Simulation summary

The H_i-Pd_Si associate in Si (charge 0, C1 symmetry, local vibrational mode: the highest of 2, mainly a stretch of Pd-H) was studied in r2SCAN meta-GGA, where its deuterium isotopic shift Δν in the harmonic approximation (D substituted for the defect H) equals -482.5 cm^-1 and its harmonic frequency ratio r = ω(H)/ω(D) for deuterium substitution of the defect's hydrogen equals 1.408.